With HSE06 on r²SCAN+rVV10 geometries, we obtain for a free-standing (010) film of 6 cation layers cut from polar orthorhombic (Pca21) Hf0.5Zr0.5O2 (polar axis c, Hf and Zr in alternate planes, with 2 × (O replaced by 2 F) on each face per 27 Å² cell) (remark: not checked against measurements; the bare film is only metastable; it may have no barrier to the lower form; only metastable) an energy change from the bare film (per O replaced by 2 F, taking up HF and giving off H2O, negative if favorable) of -2.402 eV and a change in ionisation energy from the bare film (from the bulk band edge, mean of both faces) of 0.06 eV.
Calculations on a freestanding (011)-oriented ZrO2 thin film 8 cation layers thick, cut from the ferroelectric orthorhombic Pca2_1 phase (polar axis ∥ c, 3 O removed and 3 NH put in instead at each surface of a 38 Å² cell) with r²SCAN+rVV10 (remark: not checked against measurements; includes the effect of the field from its faces' net charge; the bare film is only metastable) yield an energy change from the bare film (per O replaced by NH, taking up NH3 and giving off H2O, negative if favorable) of 0.966 eV.